Calculated properties

Crystal, Case, Theory, Remark, Result
a-SiO2 with a surface OH coverage of 4.1 per nm², "dichlorobis(cyclopentadienyl)hafnium adsorbed on a full inhibitor layer of (dimethylamino)trimethylsilane (bound by SiMe3(NMe2) + H* → SiC3H9* + C2H7N; 2.8 per nm²), less one molecule per cell,, lateral cell area 1.45 nm², under 10 Pa of gas", transition-state theory on ωB97M-V//r2SCAN+rVV10, not checked against measurements; one patch of a glass that a learned potential made; the slab has a lower form; with estimated vibrations, "log10(θ) at adsorption-desorption equilibrium for the intact molecule, 250 °C, reactions ignored -5.2"
amorphous Si3N4 with 4.3 NH2 and 4.3 NH per nm², "(1,3-cyclohexadiene)(p-cymene)ruthenium adsorbed on a full inhibitor layer of acetylacetone (enol) (bound by Hacac + NH2* → C5H7O2* + NH3; 3.4 per nm²), 1.16 nm² cell, gas at 10 Pa", transition-state theory on rev-vdW-DF2//r2SCAN+rVV10, not checked against measurements; one patch of a glass that a learned potential made; the slab has a lower form; with estimated vibrations, "log10(θ) at adsorption-desorption equilibrium for the intact molecule, 250 °C, reactions ignored -8.6"
bare W(110), "MoCl5 adsorbed on a full inhibitor layer of trimethoxy(phenyl)silane (bound by SiPh(OMe)3 → SiC9H13O3* + ½ H2; 1.3 per nm²), 1.48 nm² cell, gas at 10 Pa", transition-state theory on rev-vdW-DF2//r2SCAN+rVV10, not checked against measurements; with estimated vibrations, "log10(θ) at adsorption-desorption equilibrium for the intact molecule, 400 °C, reactions ignored 0.0"
clean Ru(0001), "(cyclopentadienyl)tris(dimethylamido)hafnium adsorbed on a full inhibitor layer of thiophene (bound by thiophene → C4H4S*; 2.5 per nm²), less one molecule per cell,, lateral cell area 1.57 nm², under 10 Pa of gas", transition-state theory on optB88-vdW//r2SCAN+rVV10, not checked against measurements; with estimated vibrations, "log10(θ) at adsorption-desorption equilibrium for the intact molecule, 250 °C, reactions ignored -7.0"
a-HfO2 with a surface OH coverage of 6.7 per nm², "tetrakis(dimethylamido)hafnium adsorbed on a full inhibitor layer of ethanol (bound by EtOH + OH* → C2H5O* + H2O; 5.9 per nm²), less one molecule per cell,, lateral cell area 1.19 nm², under 10 Pa of gas", transition-state theory on ωB97M-V//r2SCAN+rVV10, not checked against measurements; one patch of a glass that a learned potential made; with estimated vibrations, "log10(θ) at adsorption-desorption equilibrium for the intact molecule, 250 °C, reactions ignored -6.8"